First-principles data

H interstitial at the asymmetric 70° (10 -6 -4 1)/(8 -6 -2 -9) grain boundary in hcp Ru, number 102 of 112 candidate sites, most stable first, ranked by a machine-learned force field, solute areal density 0.99 nm⁻²
functional: r2SCAN
remark: not checked against measurements
binding energy relative to the solute's most stable bulk Ru site, negative when bound: 0.39 eV